DFT results

We ran HSE06 hybrid DFT on CuC4ONH7Cl (C2/m) and found that its theoretical bandgap is 4.14 eV. We ran HSE06 hybrid DFT on cubic Cs2KIrCl6 (Fm-3m, #225) and found that its theoretical bandgap is 3.55 eV.